DFT results

When the (01-1) surface of Hf3ZrO (P-1) is calculated with DFT (r2SCAN), the surface energy is 2.19 J/m².

When a (103)-oriented GeHg$_2$Se$_4$ surface (I$\bar{4}$) is calculated with r2SCAN+rVV10, the surface energy is 0.48 J/m².